Crystal & Symmetry & System & Theory & Remark & Result \\
\hline
CoUBa2S6 & Fm-3m, no. 225 & neutral uranium monovacancy, 40-atom simulation cell & AM05 & - & density of states within about 0.4 eV of the Fermi level 0.734 states/eV per atom; net spin moment of the cell 0.010 μB; largest spin moment on one atom 0.001 μB \\
In4PtIrSc2 & Amm2, no. 38 & - & rMS-RPBEl & - & density of states within about 0.4 eV of the Fermi level 0.441 states/eV per atom \\
Sn2Hg4SiGeAs8 & Amm2, no. 38 & - & BEEF-vdW & - & density of states within about 0.4 eV of the Fermi level 0.203 states/eV per atom \\
AlPd6Mn & P4/mmm, no. 123 & neutral manganese on the palladium site (next to 4 Mn and 8 Pd), 32-atom simulation cell & DFT (PBEsol) & - & density of states within about 0.4 eV of the Fermi level 0.716 states/eV per atom; spin polarisation near the Fermi level 16.94 %; net spin moment of the cell 20.44 μB; largest spin moment on one atom 3.836 μB \\
Ca3Hf2TaN6 & C2/m & Zr substituting for Hf, 1 in 6 & hybrid DFT (HSE06) & - & density of states within about 0.4 eV of the Fermi level 0.136 states/eV per atom \\
ordered MoSe1.5Te0.5 & Pm, no. 6 & tungsten dopant on a molybdenum site (next to 2 Mo, 5 Se and 1 Te), substitution level 1/8 & DFT (r2SCAN) & - & density of states within about 0.4 eV of the Fermi level 0.245 states/eV per atom \\
PtCo2Fe9 & P4/mmm, no. 123 & neutral iron monovacancy (next to 4 Co and 10 Fe), 24-atom simulation cell & HSEsol & - & density of states within about 0.4 eV of the Fermi level 0.321 states/eV per atom; spin polarisation near the Fermi level -36.07 %; net spin moment of the cell 58.6 μB; largest spin moment on one atom 3.277 μB \\
AlZnPdRh & P4mm, no. 99 & - & vdW-DF-cx & - & density of states within about 0.4 eV of the Fermi level 0.321 states/eV per atom \\
PtIrZr2Si2 & Pmn21, no. 31 & - & optB88-vdW & - & density of states within about 0.4 eV of the Fermi level 0.488 states/eV per atom \\
hexagonal Sb2Te & - & - & rev-vdW-DF2 & doubtful & density of states within about 0.4 eV of the Fermi level 0.168 states/eV per atom \\
Ti2Ba3O6 & I4/mmm, no. 139 & neutral titanium monovacancy, 44-atom simulation cell & DFT (PBEsol) & - & density of states within about 0.4 eV of the Fermi level 0.291 states/eV per atom \\
InPdTi6 & Pm-3, no. 200 & platinum dopant on a palladium site, substitution level 1/4 & hybrid DFT (HSE06) & - & density of states within about 0.4 eV of the Fermi level 0.692 states/eV per atom \\
HfTiCu2Ge4 & P4mm & - & r2SCAN+SOC & - & density of states within about 0.4 eV of the Fermi level 0.391 states/eV per atom \\
ordered Sr0.5Ca0.5N2 & C2, no. 5 & - & PBEsol+SOC & - & density of states within about 0.4 eV of the Fermi level 0.443 states/eV per atom \\
InCo3Y3 & Cmcm, no. 63 & tin dopant on an indium site, substitution level 1/6 & DFT (PBEsol) & - & density of states within about 0.4 eV of the Fermi level 0.940 states/eV per atom; spin polarisation near the Fermi level -8.33 %; net spin moment of the cell 5.319 μB; largest spin moment on one atom 0.514 μB \\
ordered Sn0.4Ge0.2Si0.4 & C2/m, no. 12 & - & DFT (PBEsol) & doubtful & density of states within about 0.4 eV of the Fermi level 0.181 states/eV per atom \\
Al5Ni2Co5 & C2, no. 5 & neutral cobalt on the nickel site, 36-atom simulation cell & DFT (PBEsol) & - & density of states within about 0.4 eV of the Fermi level 0.942 states/eV per atom; spin polarisation near the Fermi level -38.22 %; net spin moment of the cell 16.81 μB; largest spin moment on one atom 1.371 μB \\
La2AgZn4Ge3 & P-4m2 & neutral Zn-on-La antisite, 30-atom cell & vdW-DF2 & - & density of states within about 0.4 eV of the Fermi level 0.313 states/eV per atom \\
IrSn & P-3m1 & Sb substituting for Sn, 1 in 18 & DFT (r2SCAN) & - & density of states within about 0.4 eV of the Fermi level 0.394 states/eV per atom \\
face-centered cubic Au & - & substitutional ruthenium atom, substitution level 1/27 & r2SCAN+SOC & - & density of states within about 0.4 eV of the Fermi level 0.434 states/eV per atom \\
GaRu4Ti5 & P4/mmm, no. 123 & tin dopant on a gallium site, substitution level 1/4 & DFT (r2SCAN) & - & density of states within about 0.4 eV of the Fermi level 0.606 states/eV per atom \\
Ag3Au3Mg2 & Immm, no. 71 & nickel dopant on a gold site (14-fold site), substitution level 1/12 & DFT (r2SCAN) & - & density of states within about 0.4 eV of the Fermi level 0.288 states/eV per atom \\
Ti2HfScSb2 & I4mm, no. 107 & tantalum dopant on a titanium site, substitution level 1/10 & HISS & - & density of states within about 0.4 eV of the Fermi level 0.533 states/eV per atom \\
L12 Ni3Pt & - & zirconium dopant on a nickel site, substitution level 1/24 & SOGGA11 & - & density of states within about 0.4 eV of the Fermi level 1.599 states/eV per atom; spin polarisation near the Fermi level -39.27 %; net spin moment of the cell 14.32 μB; largest spin moment on one atom 0.663 μB \\